Calculations on a Zn atom (bonded to 4 O; to 5 O without the defect; 3.71 Å from the defect) at an O vacancy with one H 3.7 Å away (charge +1; as H on metal; the missing O was bonded to 3 In and 2 Zn; the metals nearest to the vacant site are Zn at 2.2 Å, In at 2.2 Å, In at 2.3 Å, In at 2.5 Å and Zn at 2.5 Å) in amorphous 2:1:3 indium-gallium-zinc oxide with LAK on r²SCAN geometries (remark: such values missed their lab check; a learned potential made the glass; the sign means little, as η is near 1) yield a ⁶⁷Zn quadrupolar coupling constant C_Q of -35.0 MHz.

Calculations on a Zn atom (bonded to 3 O and 1 H; to 4 O without the defect; 2.03 Å from the defect) at an O vacancy holding one H (charge +1; as H on metal; the missing O was bonded to 1 Ga and 3 Zn; nearest metals Ga at 1.8 Å, Zn at 2.0 Å, Zn at 2.3 Å, Zn at 2.8 Å and Ga at 3.4 Å) in amorphous 1:3:6 indium-gallium-zinc oxide with r²SCAN (remark: such values missed their lab check; a learned potential made the glass) yield a ⁶⁷Zn quadrupolar coupling constant C_Q of 37.2 MHz and a η (EFG) of 0.67.